Calculated properties

AbA-BcB-AbA-stacked 3-layer WSe2 (site letters run upward, cations lowercase and anions uppercase, external field D/ε0 measured along the upward surface normal, nuclei fixed) was studied in r²SCAN+rVV10 (remark: not checked against measurements), where its theoretical E_gap under a -2 V/nm applied field equals 1.185 eV, its theoretical E_gap under a -1 V/nm applied field equals 1.325 eV, its theoretical E_gap under a -0.4 V/nm applied field equals 1.367 eV, its theoretical E_gap under a 0 V/nm applied field equals 1.374 eV, its theoretical E_gap under a 0.4 V/nm applied field equals 1.367 eV and its theoretical E_gap under a 1 V/nm applied field equals 1.325 eV. a 0°-aligned heterobilayer with a WSe2 bottom layer, a MoSe2 top layer and the stacking sequence AbA CaC (letters run bottom to top, capital letters denote anions, lattice-matched by strain, E_ext = D/ε_0 out of plane, positive upward, no ionic relaxation in the field) was studied in HSE06 on r²SCAN+rVV10 geometries (remark: not checked against measurements), where its theoretical E_gap under a -2 V/nm applied field equals 1.443 eV, its theoretical E_gap under a 0 V/nm applied field equals 1.657 eV and its theoretical E_gap under a 2 V/nm applied field equals 1.790 eV. the AbA–BcB stacking of bilayer MoSSe with its S-Mo-Se sheets in S-to-S contact (site letters run upward, cations lowercase and anions uppercase, external field D/ε0 measured along the upward surface normal, nuclei fixed) was studied in HSE06 on r²SCAN+rVV10 geometries (remark: not checked against measurements), where its theoretical E_gap under a -2 V/nm applied field equals 1.359 eV, its theoretical E_gap under a 0 V/nm applied field equals 1.417 eV and its theoretical E_gap under a 2 V/nm applied field equals 1.292 eV. Within DFT-LDA, a 4-layer stack of BN in Ab Bc Ca Ab stacking (site letters run upward, cations lowercase and anions uppercase, external field D/ε0 measured along the upward surface normal, nuclei fixed) (remark: not checked against measurements) is found to have a theoretical E_gap under a -2 V/nm applied field of 3.351 eV, a theoretical E_gap under a -1 V/nm applied field of 3.636 eV, a theoretical E_gap under a -0.4 V/nm applied field of 3.795 eV, a theoretical E_gap under a 0 V/nm applied field of 3.893 eV, a theoretical E_gap under a 0.4 V/nm applied field of 3.985 eV and a theoretical E_gap under a 1 V/nm applied field of 4.108 eV. Within rev-vdW-DF2, AbC AcB-stacked antiparallel bilayer HfS2 (site letters run upward, cations lowercase and anions uppercase, external field D/ε0 measured along the upward surface normal, nuclei fixed) (remark: not checked against measurements) is found to have a theoretical E_gap under a -2 V/nm applied field of 0.902 eV, a theoretical E_gap under a -1 V/nm applied field of 1.015 eV, a theoretical E_gap under a -0.4 V/nm applied field of 1.079 eV, a theoretical E_gap under a 0 V/nm applied field of 1.115 eV, a theoretical E_gap under a 0.4 V/nm applied field of 1.130 eV and a theoretical E_gap under a 1 V/nm applied field of 1.089 eV. a 3-layer stack of H-MoTe2 in AbA BcB CaC stacking (sites lettered from the bottom, anions in capitals, in an applied vertical field D/ε0, positive upward, atoms held fixed) was studied in HSE06 on r²SCAN+rVV10 geometries (remark: not checked against measurements), where its theoretical E_gap under a -2 V/nm applied field equals 1.256 eV, its theoretical E_gap under a 0 V/nm applied field equals 1.402 eV and its theoretical E_gap under a 2 V/nm applied field equals 1.052 eV. a 2 QL α-In2Se3 film (AcBbA BcCaB from bottom to top, four-coordinate sides face to face) (site letters run upward, cations lowercase and anions uppercase, external field D/ε0 measured along the upward surface normal, nuclei fixed) was studied in HSE06 on r²SCAN+rVV10 geometries (remark: not checked against measurements), where its theoretical E_gap under a -2 V/nm applied field equals 1.075 eV, its theoretical E_gap under a 0 V/nm applied field equals 1.283 eV and its theoretical E_gap under a 2 V/nm applied field equals 1.084 eV. Within HSE06 on r²SCAN+rVV10 geometries, a 4-layer stack of MoSe2 in AbA BcB CaC AbA stacking (sites lettered from the bottom, anions in capitals, in an applied vertical field D/ε0, positive upward, atoms held fixed) (remark: not checked against measurements) is found to have a theoretical E_gap under a -2 V/nm applied field of 1.321 eV, a theoretical E_gap under a 0 V/nm applied field of 1.537 eV and a theoretical E_gap under a 2 V/nm applied field of 1.101 eV. a CuInP2S6-type monolayer of CuInP2S6 in its polar form (the polar form is taken with its dipole pointing up, in an applied vertical field D/ε0, positive upward, atoms held fixed) was studied in DFT-LDA (remark: not checked against measurements), where its theoretical E_gap under a -2 V/nm applied field equals 1.765 eV, its theoretical E_gap under a -1 V/nm applied field equals 1.758 eV, its theoretical E_gap under a -0.4 V/nm applied field equals 1.753 eV, its theoretical E_gap under a 0 V/nm applied field equals 1.749 eV, its theoretical E_gap under a 0.4 V/nm applied field equals 1.745 eV and its theoretical E_gap under a 1 V/nm applied field equals 1.739 eV. a 3-layer stack of InSe in AbbA BccB CaaC stacking (sites lettered from the bottom, anions in capitals, in an applied vertical field D/ε0, positive upward, atoms held fixed) was studied in r²SCAN+rVV10 (remark: not checked against measurements), where its theoretical E_gap under a -2 V/nm applied field equals 1.161 eV, its theoretical E_gap under a -1 V/nm applied field equals 1.258 eV, its theoretical E_gap under a -0.4 V/nm applied field equals 1.290 eV, its theoretical E_gap under a 0 V/nm applied field equals 1.297 eV, its theoretical E_gap under a 0.4 V/nm applied field equals 1.294 eV and its theoretical E_gap under a 1 V/nm applied field equals 1.269 eV. a van der Waals stack of 4 MoS2 layers ordered AbA, BcB, CaC, AbA from the bottom up (site letters run upward, cations lowercase and anions uppercase, external field D/ε0 measured along the upward surface normal, nuclei fixed) was studied in HSE06 on r²SCAN+rVV10 geometries (remark: not checked against measurements), where its theoretical E_gap under a -2 V/nm applied field equals 1.220 eV, its theoretical E_gap under a 0 V/nm applied field equals 1.478 eV and its theoretical E_gap under a 2 V/nm applied field equals 0.983 eV. Within r²SCAN+rVV10, an α-In2Se3-type monolayer of Ga2Se3 in its polar form (the polar form is taken with its fourfold metal below and sixfold above, in an applied vertical field D/ε0, positive upward, atoms held fixed) (remark: not checked against measurements) is found to have a theoretical E_gap under a -2 V/nm applied field of 1.494 eV, a theoretical E_gap under a -1 V/nm applied field of 1.490 eV, a theoretical E_gap under a -0.4 V/nm applied field of 1.478 eV, a theoretical E_gap under a 0 V/nm applied field of 1.467 eV, a theoretical E_gap under a 0.4 V/nm applied field of 1.455 eV and a theoretical E_gap under a 1 V/nm applied field of 1.437 eV.